Computed values

CaRuO4 (I41/amd); r2SCAN; elastic constant (C11) 115 GPa; elastic constant (C12) 50.5 GPa; elastic constant (C13) 49.5 GPa; elastic constant (C33) 172 GPa; elastic constant (C44) 27.7 GPa; elastic constant (C66) 8.8 GPa
intermetallic Mo5Al22 (Fdd2); r2SCAN; elastic constant (C44) 91.7 GPa; elastic constant (C55) 105 GPa; elastic constant (C66) 101 GPa
C8H6Br2HgN4 (P21/c); r²SCAN+rVV10; elastic constant (C46) 0.1 GPa
intermetallic ScZnGaSn (Pmmm); r2SCAN; elastic constant (C44) 35.6 GPa; elastic constant (C55) 25.8 GPa; elastic constant (C66) 33.9 GPa
Al2Si2O7 (C2/m); r2SCAN; elastic constant (C11) 244 GPa; elastic constant (C12) 161 GPa; elastic constant (C13) 146 GPa; elastic constant (C22) 334 GPa; elastic constant (C23) 155 GPa; elastic constant (C33) 398 GPa
manganese rhodium vanadium selenide (MnRhVSe4) (P1); r2SCAN; elastic constant (C24) -5.5 GPa; elastic constant (C25) -4.2 GPa; elastic constant (C26) 0.1 GPa; elastic constant (C34) -0.6 GPa; elastic constant (C35) -3.1 GPa; elastic constant (C36) -1.3 GPa
NaEu(C2O4)(SO3)·3H2O (P-1); r²SCAN+rVV10; elastic constant (C11) 70.5 GPa; elastic constant (C12) 15.1 GPa; elastic constant (C13) 12.0 GPa; elastic constant (C22) 71.5 GPa; elastic constant (C23) 32.4 GPa; elastic constant (C33) 78.8 GPa
InZr3F15 (R-3c); r2SCAN; elastic constant (C11) 150 GPa; elastic constant (C12) 55.7 GPa; elastic constant (C13) 76.7 GPa; elastic constant (C33) 191 GPa; elastic constant (C44) 88.5 GPa; elastic constant (C14) 41.5 GPa
Y5Ru4In (P4/mmm); r2SCAN; elastic constant (C11) 183 GPa; elastic constant (C12) 59.4 GPa; elastic constant (C13) 68.3 GPa; elastic constant (C33) 134 GPa; elastic constant (C44) 39.5 GPa; elastic constant (C66) 38.5 GPa
intermetallic SrRhAl4 (Pmma); r2SCAN; elastic constant (C11) 130 GPa; elastic constant (C12) 63.8 GPa; elastic constant (C13) 30.3 GPa; elastic constant (C22) 141 GPa; elastic constant (C23) 39.7 GPa; elastic constant (C33) 86.0 GPa
gadolinium lutetium sulfide (GdLuS3) (Cmcm); r2SCAN; elastic constant (C11) 174 GPa; elastic constant (C12) 46.7 GPa; elastic constant (C13) 48.7 GPa; elastic constant (C22) 129 GPa; elastic constant (C23) 63.4 GPa; elastic constant (C33) 133 GPa
barium bismuth oxide (Ba3Bi2O6) (P-1); r2SCAN; elastic constant (C24) 6.0 GPa; elastic constant (C25) 1.2 GPa; elastic constant (C26) 1.6 GPa; elastic constant (C34) 2.5 GPa; elastic constant (C35) 1.9 GPa; elastic constant (C36) 1.4 GPa